[phonons at Γ and the response to a field (r2SCAN+rVV10)] Ag2CdSnTe4 in #82, temperature: 600, bands: hse06, carriers: electrons, doping: 19: static permittivity, as AMSET was given it = 13.5, polar phonon's effective energy = 18 meV
[HSE06] Ba2CaUO6 in P21/c, temperature: 300: lattice thermal conductivity in its best direction at 300 K by the Boltzmann equation in HSE06 = 1.88 W/(m K), mean lattice thermal conductivity with one isotope of each element at 300 K by the Boltzmann equation in HSE06 = 1.77 W/(m K), share of the heat-carrying phonons' scattering that is by four-phonon collisions at 300 K by the Boltzmann equation in HSE06 = 17.1 %, free path beyond which half of the heat is carried at 300 K by the Boltzmann equation in HSE06 = 15.4 nm, lattice thermal conductivity along a at 300 K by the Boltzmann equation in HSE06 = 1.85 W/(m K), lattice thermal conductivity along b at 300 K by the Boltzmann equation in HSE06 = 1.80 W/(m K)
[r2SCAN+rVV10] Bi4SeS2 in R-3m: volume = 29 Å³/atom
[the Boltzmann equation for a metal (r2SCAN, scaled by Ziman's formula, with PBEsol's spin-orbit correction)] MgPd2Sn2 in #164, spin-orbit: if heavy: phonon-limited resistivity at 77 K by Ziman's formula in r2SCAN, with any correction for spin-orbit coupling = 2.00 μΩ cm
[r2SCAN] Sr2CrNbO6 in Fm-3m: density = 5.65 g/cm³, energy above competing phases = -66 meV/atom, cohesive energy = 6.14 eV/atom
[r2SCAN] Fe3Co in #123, (310)-oriented surface: surface energy = 2.8 J/m2
[r2SCAN+U] β-Cu2V2O7 in C2/c (remark: without scattering by spins): lattice thermal conductivity along a at 300 K by the Boltzmann equation in r2SCAN+U = 1.45 W/(m K), lattice thermal conductivity along b at 300 K by the Boltzmann equation in r2SCAN+U = 1.88 W/(m K), lattice thermal conductivity along c at 300 K by the Boltzmann equation in r2SCAN+U = 2.33 W/(m K), lattice thermal conductivity in its best direction at 300 K by the Boltzmann equation in r2SCAN+U = 2.33 W/(m K), mean lattice thermal conductivity with one isotope of each element at 300 K by the Boltzmann equation in r2SCAN+U = 1.83 W/(m K)
[HSE06] AgAlO2 in Pna21: lattice thermal conductivity along a at 300 K by the Boltzmann equation in HSE06 = 1.88 W/(m K), lattice thermal conductivity along b at 300 K by the Boltzmann equation in HSE06 = 2.20 W/(m K), lattice thermal conductivity along c at 300 K by the Boltzmann equation in HSE06 = 2.16 W/(m K), free path beyond which half of the heat is carried at 300 K by the Boltzmann equation in HSE06 = 14.7 nm, mean lattice thermal conductivity with one isotope of each element at 300 K by the Boltzmann equation in HSE06 = 2.09 W/(m K), share of the heat-carrying phonons' scattering that is by four-phonon collisions at 300 K by the Boltzmann equation in HSE06 = 30.3 %
[r2SCAN] Hf3Al3C5 in P63/mmc: shear modulus = 174 GPa, Young's modulus = 411 GPa
[AMSET without the carriers' screening of phonons (r2SCAN's bands fitted to HSE06's, with spin-orbit coupling)] La2MgPtO6 in P21/c: mobility of electrons at 900 K by AMSET = 1 cm²/(V s), peak power factor with electrons at 900 K by AMSET = 2.4 μW/(cm K²), Seebeck coefficient with 10¹⁹ electrons per cm³ at 900 K by AMSET = -560 μV/K, peak figure of merit with electrons at 900 K for an assumed lattice = 0.20, mobility of electrons at 900 K by AMSET along the second-best axis = 1 cm²/(V s), rate at which polar phonons scatter electrons in the pure crystal at 900 K = 1059.9 per ps
[HSE06, intrinsic part, bands filled at 300 K] ScHf2Sb in #82: spin Hall conductivity in HSE06 = -240 ħ/e S/cm, spin Hall conductivity in HSE06 with the spin along its own flow = 180 ħ/e S/cm
[r2SCAN] dicalcium manganate in #139: shear modulus = 98 GPa, Young's modulus = 245 GPa
[r2SCAN] NaZn2GaTe4 in #121, (101)-oriented surface: surface energy = 0.3 J/m2
[r2SCAN+DMFT at 600 K with a fixed double counting, paramagnetic, from the conductivity under 0.5 eV] Mn2FeSn3 in Cmmm: plasma energy of the conductivity under 0.5 eV by DMFT = 3.19 eV
[r2SCAN+rVV10] Mn3Fe in #47, (012)-oriented surface: work function = 4.6 eV
[r2SCAN] La2Ga2Sn3 in #12: calculated band gap = 0.0 eV